DFT results

| crystal | symmetry | functional | remark | energy of formation [eV per atom] |
|---|---|---|---|---|
| BaSrUCoO₆ | F4̄3m | HSE06 | - | -2.75 |
| PbSn₅Se₆ | C2/m | r2SCAN+rVV10 | - | -0.48 |
| TiIr₈ | I4/mmm | PBEsol | - | -0.27 |
| SrMg6AlIn | P4mm | HSE06 | - | -0.13 |
| TiSnSSe₃ | Cm | MACE-MPA-0 (machine-learned potential) | doubtful: it includes the strain energy of another functional's geometry | -0.71 |
| Nb₆SnWS₁₆ | Pm | rev-vdW-DF2 | - | -1.00 |
| Ti₅Mn₄Fe | P4/mmm | PBEsol | - | -0.32 |
| 2H-MoSSe | P6₃mc | r2SCAN+D3(BJ) | - | -0.90 |
| Nb₄Sn₃ | I4/mmm | HSE06 | doubtful: it includes the strain energy of another functional's geometry | -0.21 |
| TaCo₄Al₃ | I4/mmm | PET-OMat-S (machine-learned potential) | - | -0.53 |
| Ta₂W₄Mo | Cm | PBEsol | - | -0.09 |
| Al3Ga5As7Sb | Pm | PBEsol | - | -0.30 |